two-HF pathway for Si–N cleavage of the silicon nitride model cluster Si(NH2)2(OH)-N(SiH3)2 in water, 3 additional explicit water molecules, 1 M preassociated etchant, associative pathway; ωB97M-V/SMD//B3LYP-D4 (remark: this method missed its lab check); electronic energy of the product complex relative to the separated reactants -226.0 kJ/mol
aqueous cleavage of the Si-Si bond of SiH(OSiH3)(SiH3)-SiH3 (a cluster model of silicon's native oxide) by water (helped by H3PO4), 3 additional explicit water molecules, 1 M etchant, associative mechanism; ωB97M-V/SMD//B3LYP-D4 (remark: this method missed its lab check); electronic energy of the product complex relative to the separated reactants -126.0 kJ/mol
aqueous cleavage of the Si-O bond of Si(CH2CH2CF3)(OH)2-OSiH3 (a cluster model of a low-k film or a silane's monolayer) by HF, 3 additional explicit water molecules, 1 M etchant, associative mechanism; ωB97M-V/SMD//B3LYP-D4 (remark: this method missed its lab check); electronic energy of the product complex relative to the separated reactants -52.3 kJ/mol
Si–Si bond rupture in aqueous medium with HF2⁻ as the etching species (silicon represented by the cluster SiH2(SiH3)–SiH3), 6 additional explicit water molecules, 1 M etchant, associative mechanism; ωB97M-V/SMD//B3LYP-D4 (remark: this method missed its lab check); electronic energy of the product complex relative to the separated reactants -103.0 kJ/mol
Ti–O scission reaction between HF and a water-solvated titanium silicate cluster (Ti(OH)3-OSi(OH)3), 3 added explicit waters, c(etchant) = 1 mol/L, via initial addition of the new group to the metal; ωB97M-V/SMD//B3LYP-D4 (remark: this method missed its lab check; includes the metal's uptake of water; the metal may hold too few waters; forms with a further bridge, which can be much lower, were left out); electronic energy of the product complex relative to the separated reactants -92.4 kJ/mol
HF2⁻-mediated Si–O bond scission in the SiO2 model cluster Si(OSiH3)(OH)2-OSiH3 in water, 2 additional explicit water molecules, 1 M etchant, associative mechanism; ωB97M-V/SMD//B3LYP-D4 (remark: this method missed its lab check); electronic energy of the product complex relative to the separated reactants -55.9 kJ/mol
the aqueous oxidation of the Si-H bond of SiH2(NH2)-H (a cluster model of hydrogen-rich nitride or polysilazane) by HO2⁻, 3 further explicit waters, etchant at 1 mol/L, multistep oxidation; ωB97M-V/SMD//B3LYP-D4 (remark: this method missed its lab check); electronic energy of the product complex relative to the separated reactants -497.3 kJ/mol
aqueous etch step in which acetic acid breaks the Zr-O bond of the ZrO2 model cluster Zr(OH)3-OZr(OH)3, 3 added explicit waters, c(etchant) = 1 mol/L, via initial addition of the new group to the metal; ωB97M-V/SMD//B3LYP-D4 (remark: this method missed its lab check; includes the metal's uptake of water; the metal may hold too few waters; forms with a further bridge, which can be much lower, were left out); electronic energy of the product complex relative to the separated reactants -144.8 kJ/mol
the aqueous cleavage of the Si-Ge bond of Si(GeH3)(OH)F-GeH3 (a cluster model of SiGe) by OH⁻, 3 further explicit waters, etchant at 1 mol/L, associative path; ωB97M-V/SMD//B3LYP-D4 (remark: this method missed its lab check); electronic energy of the product complex relative to the separated reactants -183.2 kJ/mol
the aqueous oxidation of the Si-Si bond of SiH(OH)2-SiH3 (a cluster model of silicon) by peracetic acid with HF, 3 further explicit waters, etchant at 1 mol/L, its parts already together, multistep oxidation; ωB97M-V/SMD//B3LYP-D4 (remark: this method missed its lab check); electronic energy of the product complex relative to the separated reactants -601.1 kJ/mol